Simulation summary

compound; space group; theory; result
Ca3YLu2Ir6; Cmmm; r2SCAN+rVV10; density of states within about 0.4 eV of the Fermi level 0.372 states/eV per atom
Cu2Ta3TiV2; Pmm2, orthorhombic; DFT-PBEsol; "density of states within about 0.4 eV of the Fermi level 1.144 states/eV per atom; spin polarisation near the Fermi level 4.47 %; highest zone-centre vibration of the computed cell 340.6 cm⁻¹; largest spin moment on one atom 0.283 μB; energy of mixing from Ti2VCu and Ta2VCu in the P42/mmc structure -13.63 meV/atom"
AuCu2InSn8; I4/mmm, tetragonal; DFT-r2SCAN; density of states within about 0.4 eV of the Fermi level 0.414 states/eV per atom
CN5Nb5V; P3m1, trigonal; r2SCAN+rVV10; density of states within about 0.4 eV of the Fermi level 0.305 states/eV per atom